Computed values

| Formula | Symmetry | System | Functional | Ionization potential [eV] |
|---|---|---|---|---|
| AsO2 | Pnma | (001) surface, ending in 2 O (out of AsO2) over As, As (out of AsO2), 2 O, 2 O, AsO2, As, As and AsO2, from the bulk band edges | r²SCAN+rVV10 | 7.8 |
| Ba3SrMo4O16 | P1 | (001) surface, ending in Ba over O, from the bulk band edges | r2SCAN | 5.8 |
| Ba2UO2(PO4)2 | P-1 | (001) surface, ending in P over O, from the bulk band edges | HSE06 | 8.8 |
| ZnFeF4 | Cmmm | (100) surface, ending in F over ZnFeF2, from the bulk band edges | HSE06 | 6.7 |